DFT results

DFT (r2SCAN) run on In2Au2Pd2ZrHf (No. 115) finished: mean atomic volume = 18 A^3/atom
DFT (r2SCAN) run on Tl2CoTh6 (No. 189) finished: mean atomic volume = 29 A^3/atom
DFT (r2SCAN) run on CuSc6As2 (No. 189) finished: mean atomic volume = 20 A^3/atom
DFT (r2SCAN) run on PuNi2Cs2S4 (No. 12) finished: mean atomic volume = 25 A^3/atom
DFT (r2SCAN) run on Al3Ga8La3 (No. 71) finished: mean atomic volume = 20 A^3/atom
r²SCAN+U run on AlMn2O4 (No. 62) finished: mean atomic volume = 11 A^3/atom
DFT (r2SCAN) run on PdCoSc2C (No. 123) finished: mean atomic volume = 15 A^3/atom
r²SCAN+rVV10 run on PaCrTl2Se4 (No. 10) finished: mean atomic volume = 27 A^3/atom
DFT (r2SCAN) run on 1H-CaAlSi (P-6m2) finished: mean atomic volume = 22 A^3/atom
DFT (r2SCAN) run on Pd2La2GeAs (No. 187) finished: mean atomic volume = 23 A^3/atom
r²SCAN+U run on Sr3Fe2CmO8 (No. 38) finished: mean atomic volume = 13 A^3/atom
r²SCAN+rVV10 run on PbAg2F6 (No. 2) finished: mean atomic volume = 15 A^3/atom
DFT (r2SCAN) run on GaRh3Sr2 (No. 166) finished: mean atomic volume = 19 A^3/atom
DFT (r2SCAN) run on Zn6Ag4F19 (No. 5) finished: mean atomic volume = 13 A^3/atom
r²SCAN+rVV10 run on In2AgLiI4 (No. 10) finished: mean atomic volume = 33 A^3/atom
DFT (r2SCAN) run on AgPd4S (No. 15) finished: mean atomic volume = 16 A^3/atom